r²SCAN+rVV10 run on CsGeI3 (Amm2, orthorhombic) finished: magnetic moment = 0.00 μB/atom
r²SCAN+rVV10 run on Mg2Sb (P-3m1, trigonal) finished: magnetic moment = 0.00 μB/atom
r2SCAN meta-GGA run on orthorhombic Cu2ZnSiS4 finished: calculated Kane energy of the transition across the least direct gap = 0.71 eV
HSE06 hybrid DFT run on KNO (C2/c) finished: calculated least direct gap = 5.07 eV
r²SCAN, from the elastic constants run on CoPS (Pmn21) finished: longitudinal sound speed of a polycrystal = 8.08 km/s, shear sound speed of a polycrystal = 5.03 km/s, Debye temperature from the elastic constants = 689 K
r²SCAN, from the optical spectrum run on Mg3AuGa2Al3 (P-62m, hexagonal) finished: plasma energy of the free electrons = 6.18 eV
G₀W₀@r²SCAN run on Tl5Se2I (I4/mcm, tetragonal), start: r²SCAN finished: least direct gap by G0W0 from r2SCAN = 1.29 eV, excess of the least direct gap over the band gap by G0W0 from r2SCAN = 0.00 eV
HSE06 hybrid DFT run on Li4TeO5 (P-1) finished: magnetic moment = 0.00 μB/atom
vdW-DF3-opt2 run on RbIrGe (P4/nmm) finished: volume = 25.4 Å³/atom
r2SCAN meta-GGA run on BaNiSi3 (I4mm, tetragonal) finished: density = 5.03 g/cm³, energy above competing phases = 107 meV/atom, cohesive energy = 4.50 eV/atom, states at Fermi level = 0.36 per eV per atom
r2SCAN meta-GGA run on PbBiO2Br (P3m1, trigonal) finished: volume = 21.5 Å³/atom
HSE06 hybrid DFT run on cubic CsSrCl3 (Pm-3m) finished: calculated band gap = 6.41 eV
PET-MAD, harmonic, on a structure that the potential relaxed and DFT didn't run on KTh2Nb3O12 (Cmc2_1, orthorhombic) finished: lowest optical phonon at Γ (negative if imaginary) by a learned potential = 23 cm⁻¹, highest phonon at Γ without the LO shift by a learned potential = 845 cm⁻¹, lowest phonon among the waves that double the cell (negative if imaginary) by a learned potential = -35 cm⁻¹, most imaginary phonon (negative, or 0 if there is none) by a learned potential = -35 cm⁻¹, top of the phonon spectrum by a learned potential = 858 cm⁻¹
r2SCAN meta-GGA run on SrPb2S3 (P-3m1, trigonal) finished: volume = 27.1 Å³/atom
r²SCAN+rVV10 run on InSn5Ta2S4 (P-6m2, hexagonal) finished: volume = 22.8 Å³/atom
r²SCAN+rVV10 run on Cs2Ga18Se19 (P-6, hexagonal) finished: density = 4.12 g/cm³, cohesive energy = 3.48 eV/atom